Computed values

formula, space group, method, ⟨d⟩ from the Cr site to its 6 NNs [Å]
CrF5, C2/m, rev-vdW-DF2, 1.800
β-chromium(II) diphosphate, -, r²SCAN, 2.239
MnCrSe4, C2/m, r²SCAN+rVV10, 2.492
BaCuCrF6, C2, r²SCAN, 1.923
Cr2WTaC4, C2/m, PBEsol, 2.079
Mg2ZrCrN4, P2/m, r²SCAN, 2.104